At the r2SCAN+rVV10 level, a surface Si atom (bonded to 3 O, and to O of the adsorbate; 1.3 Å below the adsorbate-free surface's top heavy atom) beside reacted AlMe2(OiPr) (inserted into a surface Si-O bond) on dried amorphous SiO2, with strained, exposed Si and 1.4 free OH per nm² (coverage 0.69 per nm²) (remark: one small patch, and a learned potential made the glass; the surface is metastable, as it has a lower form; other products may be lower) shows a length of the shortest silicon–oxygen bond of 1.62 Å, a longest Si–O bond of 1.65 Å and a length of the Si-O bond to the adsorbed species of 1.67 Å.